{"compound": "SnPtSe₄", "system": "two-dimensional crystal", "method": "PBEsol", "ionisation energy [eV]": 5.4}
{"compound": "GeSnI4", "system": "sheet, -0.75% biaxial strain in its plane", "method": "HSE06+D3(BJ)", "ionisation energy [eV]": 6.3}
{"compound": "Bi₂Ga₂SeTe₂S₃", "system": "two-dimensional crystal", "method": "PBE0@PBE", "remark": "doubtful", "ionisation energy [eV]": 6.1}
{"compound": "TiSSe", "system": "two-dimensional crystal, with the lattice vectors of HfSSe", "method": "r2SCAN", "remark": "doubtful", "ionisation energy [eV]": 6.0}
{"compound": "MnBr₂ (manganous bromide)", "system": "two-dimensional crystal, strained +1.5% along both in-plane axes", "method": "r2SCAN", "ionisation energy [eV]": 6.6}
{"compound": "MoSeTe", "system": "two-dimensional crystal", "method": "rVV10", "ionisation energy [eV]": 5.1}
{"compound": "WTe₂ (tungsten(IV) telluride)", "system": "two-dimensional crystal, strained +0.5% along both in-plane axes", "method": "optB86b-vdW", "ionisation energy [eV]": 4.9}
{"compound": "BN (boron nitride)", "system": "two-dimensional crystal", "method": "r2SCAN", "ionisation energy [eV]": 6.0}